DFT results

PET-OMAD-S (machine-learned potential) gives KAlTe₂ (I4/mcm) a volume of 31.1 Å³/atom.
WC gives a (11-20)-oriented film of VB₂ (~8 Å thick, outermost V replaced by Mo) a density of states within about 0.2 eV of the Fermi level of 0.426 states/eV per atom.